First-principles data

Al2STe2 (No. 44) | DFT (PBEsol) | formation energy: -0.57 eV per atom
NbMg5O6 (No. 12) | DFT (PBEsol) (remark: doubtful: a missing or small moment may come from starting with too little spin, or none) | formation energy: -2.39 eV per atom
AlTlAgNaS4 (No. 82) | PET-OMat-S (machine-learned potential) | formation energy: -0.66 eV per atom
SnCuPd2 (No. 123) | PET-OMat-S (machine-learned potential) | formation energy: -0.38 eV per atom